{"compound": "UI₂Br₂", "space_group": "C2/c, No. 15", "method": "r²SCAN+rVV10", "me* (DOS) [m0]": 3.3, "conduction band effective density of states Nc at 300 K [cm⁻³]": 1.5e+20, "energy separation to the next conduction band of the same spin [eV]": 0.08, "energy of the opposite-spin conduction band minimum above the CBM [eV]": 1.02, "mh* [m0]": 11, "valence band DOS mass [m0]": 6.2}